We ran DFT (r2SCAN) on Ca4Sn2F [I4/mmm, #139] and found that its distance between the nearest calcium and fluorine atoms is 2.33 angstrom and its distance between the nearest calcium and tin atoms is 3.26 angstrom. When TaVCo2Sn2 [Pm, #6] is calculated with DFT (r2SCAN), the number of electrons in occupied 5s states per Sn atom is 1.4, the occupied Sn 5s band center relative to the valence band maximum is -7.73 eV, the number of electrons in occupied 5p states per Sn atom is 3.1 and the occupied Sn 5p band center relative to the valence band maximum is -2.76 eV. We ran DFT (r2SCAN) on CdAuO2 [P-1, #2] and found that its effective mass of holes at 12° to the ac-plane normal is 0.94 m_0, its hole effective mass at 13 degrees from the crystallographic a direction is 1.7 m_0 and its hole effective mass mh* at 17° to the [10−1] axis is 2.9 m_0. When ScRuCuAl [Pmmm, #47] is calculated with DFT (r2SCAN), the distance between the nearest copper and aluminum atoms is 2.65 angstrom and the distance between the nearest scandium and ruthenium atoms is 2.65 angstrom. When Sr8As5I [I-4, #82] is calculated with hybrid DFT (HSE06), the calculated energy band gap is 2.1 eV. We ran r2SCAN+rVV10 on Ba3Sr3Sb4As2 [P-62m, #189] and found that its mean Bader atomic volume of barium is 30.5 Å³, its mean Bader atomic volume of strontium is 22.7 Å³, its mean Bader atomic volume of antimony is 51.5 Å³ and its mean Bader atomic volume of arsenic is 41.8 Å³. We ran DFT (r2SCAN) on BaSr2Au2 [P21/m, #11] and found that its bulk modulus B is 28 GPa. We ran DFT (r2SCAN) on Sr2Co2CP2 [C2/m, #12] and found that its number of electrons in occupied 3d states per Co atom is 7.9, its barycentre of the filled part of the Co 3d band referenced to the Fermi energy is -2.65 eV, its number of electrons in occupied 2p states per C atom is 3.4, its barycentre of the filled part of the C 2p band referenced to the Fermi energy is -3.88 eV, its number of electrons in occupied 3p states per P atom is 4.2 and its barycentre of the filled part of the P 3p band referenced to the Fermi energy is -3.64 eV. When Sc2RhIrIn4 [Amm2] is calculated with DFT (r2SCAN), the number of electrons in occupied 3d states per Sc atom is 1.7, the barycentre of the filled part of the Sc 3d band referenced to the Fermi energy is -2.17 eV, the number of electrons in occupied 4d states per Rh atom is 8.5, the barycentre of the filled part of the Rh 4d band referenced to the Fermi energy is -2.50 eV, the number of electrons in occupied 5d states per Ir atom is 8.2 and the barycentre of the filled part of the Ir 5d band referenced to the Fermi energy is -2.62 eV. When CsK2B4PO10 [P-1, #2] is calculated with r2SCAN with spin–orbit coupling, the spin splitting ΔEVB is 0.00 meV, the VB spin-splitting coefficient α is 0.00 eV Å, the energy separation of the spin-split conduction bands is 0.00 meV and the spin-splitting coefficient αCB is 0.00 eV Å. When GdNpRu2 [P4/mmm, #123] is calculated with DFT (r2SCAN), the R at λ = 450 nm is 54 %, the R at λ = 550 nm is 54 %, the R at λ = 633 nm is 60 % and the R at λ = 650 nm is 60 %. When ErYO2(CN2) [P3m1, #156] is calculated with DFT (r2SCAN), the in-plane electron effective mass m*ab is 0.62 m_0 and the electron effective mass along c is 1.4 m_0.